Simulation summary

SnAu6Li5 (Immm)
functional: r2SCAN meta-GGA
density of states at the Fermi level: 0.20 per eV per atom

Be2MgTe3 (Cc)
functional: r²SCAN+rVV10
electric field gradient (EFG) V_zz at magnesium nuclei: 0.33 ×10²¹ V/m²
EFG asymmetry (Mg): 0.72
size of the Mg NMR quadrupolar coupling C_Q: 1.61 MHz
highest-frequency Mg NQR line: 0.447 MHz

GaSr4As4 (P4_2/nmc)
functional: r²SCAN+rVV10
imaginary part of the interband dielectric function at 0.5 eV: 20
imaginary part of the interband dielectric function at 0.75 eV: 6.7
imaginary part of the interband dielectric function at 1 eV: 4.6
imaginary part of the interband dielectric function at 1.25 eV: 1.5
imaginary part of the interband dielectric function at 1.5 eV: 1.6
imaginary part of the interband dielectric function at 2 eV: 2.7

Nb14Ba4O23 (Cmmm)
functional: r2SCAN meta-GGA
Ba 5p PDOS per atom integrated over occupied states: 5.9
Ba 5p-band center vs. E_F (occupied states): -13.64 eV
Nb 4d PDOS per atom integrated over occupied states: 3.3
Nb 4d-band center vs. E_F (occupied states): -3.85 eV
O 2p PDOS per atom integrated over occupied states: 4.9
O 2p-band center vs. E_F (occupied states): -5.70 eV